First-principles data

- B1 NpAs (1 0 0) surface: RPBE RPBE molecular adsorption energy of H$_2$ -0.32 eV